DFT results

gas-phase dissociative ionization e⁻ + SeH(OSiMe3) → SeH + OSiMe3⁺ (rearranged) + 2 e⁻; PBE0-D3(BJ)//ωB97X-D3(BJ) (remark: not checked against measurements); thermochemical onset at 0 K 8.63 eV
gas-phase dissociative ionization e⁻ + Y(NH2)(OEt)2 → Y(OEt)2⁺ + NH2 + 2 e⁻; B2GP-PLYP-D3(BJ)//ωB97X-D3(BJ) (remark: not checked against measurements); thermochemical onset at 0 K 9.36 eV
the gas-phase ion-pair formation e⁻ + VHEt3 → VHEt2⁺ (rearranged) + C2H5⁻ + e⁻; ωB97M-V//ωB97X-D3(BJ) (remark: not checked against measurements; unsure, as CCSD(T) disagrees; a ground state's spin is unsure); thermochemical onset at 0 K 8.55 eV
gas-phase dissociative ionization e⁻ + Co(CO)(NO)(thf) → Co(NO)(thf)⁺ + CO + 2 e⁻, thf: tetrahydrofuran; r2SCAN-D4//ωB97X-D3(BJ) (remark: not checked against measurements; a ground state's spin is unsure); thermochemical onset at 0 K 7.83 eV
gas-phase dissociative electron attachment e⁻ + PH(NEt2)2 → PH(NEt2) + NEt2⁻; PBE0-D3(BJ)//ωB97X-D3(BJ) (remark: not checked against measurements); thermochemical onset at 0 K 2.07 eV
the gas-phase dissociative ionization e⁻ + Hf(NMe2)3(OEt) → Hf(NMe2)2(OEt) + NMe2⁺ (rearranged) + 2 e⁻; B2GP-PLYP-D3(BJ)//ωB97X-D3(BJ) (remark: not checked against measurements); thermochemical onset at 0 K 9.88 eV
gas-phase ion-pair formation e⁻ + MnCp(C2Me2)(CO) → MnCp(CO)⁻ + MeC≡CMe⁺ + e⁻, C2Me2: 2-butyne; B2GP-PLYP-D3(BJ)//ωB97X-D3(BJ) (remark: not checked against measurements; a ground state's spin is unsure; spin-contaminated); thermochemical onset at 0 K 10.20 eV
the gas-phase ion-pair formation e⁻ + Ir(NMe2)2 → Ir(NMe2)⁻ + NMe2⁺ (rearranged) + e⁻; B2GP-PLYP-D3(BJ)//ωB97X-D3(BJ) (remark: not checked against measurements; spin-contaminated); thermochemical onset at 0 K 8.51 eV
gas-phase dissociative ionization e⁻ + Hf(OMe)4(SMe2) → Hf(OMe)3(SMe2)⁺ + OCH3 + 2 e⁻; PBE0-D3(BJ)//ωB97X-D3(BJ) (remark: not checked against measurements); thermochemical onset at 0 K 9.02 eV
gas-phase ion-pair formation e⁻ + Cu(MeCp)2 → Cu(MeCp)⁺ + MeCp⁻ + e⁻; ωB97M-V//ωB97X-D3(BJ) (remark: not checked against measurements); thermochemical onset at 0 K 7.57 eV
gas-phase dissociative ionization e⁻ + YCl2(OtBu) → YCl2⁺ + OtBu + 2 e⁻; ωB97M-V//ωB97X-D3(BJ) (remark: not checked against measurements); thermochemical onset at 0 K 11.75 eV
gas-phase dissociative ionization e⁻ + SbCl3(NMe3) → SbCl2(NMe3) + Cl⁺ + 2 e⁻; ωB97M-V//ωB97X-D3(BJ) (remark: not checked against measurements); thermochemical onset at 0 K 16.47 eV